Calculated properties

rev-vdW-DF2 run on tetragonal AgInI2 [I4/mcm, no. 140] finished: formation energy per atom = -0.3 eV atom⁻¹
r2SCAN meta-GGA run on rhombohedral SrBi2O4 [R-3m, no. 166] finished: formation energy per atom = -1.8 eV atom⁻¹